First-principles data

optB86b-vdW predicts that AlSn3Cu2 (space group Fmm2) has a volume of 19.5 Å³ per atom.
DFT (PBEsol) predicts that VTaO4 (space group I4_1md) has a volume of 10.8 Å³ per atom.
SOGGA11 gives Rh2AgGa3 (space group P4/mmm) (remark: doubtful: it relaxed to a cell whose proportions differ from the given one's by over 8%) a volume of 15.6 Å³ per atom.
HISS predicts that Ti2Rh3Au (space group P2/m) has a volume of 14.4 Å³ per atom.
r2SCAN meta-GGA gives TaNi4Cu (space group F-43m) a volume of 11.7 Å³ per atom.
PET-MAD-S 1.6 (machine-learned potential) predicts that CdZrZn2 (space group P4/mmm) (remark: doubtful: it relaxed to a cell whose proportions differ from the given one's by over 8%) has a volume of 18.0 Å³ per atom.
GFN1-xTB (tight binding) gives Ga7P3As3Sb (space group R3m) (+2.4% [0001] uniaxial strain) a volume of 24.3 Å³ per atom.
SG4 gives GaB4As3PSb (space group P1) (-1.6% [100] uniaxial strain) a volume of 15.2 Å³ per atom.
r²SCAN+SOC gives Mg2HgZn2Se5 (space group R3m) (+3% [11-20] uniaxial strain) a volume of 25.6 Å³ per atom.
r2SCAN meta-GGA predicts that CuAl7 (space group P4/mmm) has a volume of 15.2 Å³ per atom.
r²SCAN+SOC gives Hf6Al3CN2 (space group C2/m) a volume of 15.9 Å³ per atom.
r2SCAN meta-GGA gives InGa3N2As2 (space group P3m1) a volume of 17.7 Å³ per atom.